Computed values

DFT (r2SCAN) predicts that a Si dangling bond (backed by three N) with added H near the interface of SiO2 on Si3N4 (model 2) (5.4 Å deep in a-Si3N4, measured from interface 1) (remark: one site in one model; shallow levels aren't counted; a lower structure may be missing) has a stable defect charge from VBM to CBM of amorphous Si3N4 of 0.00 e.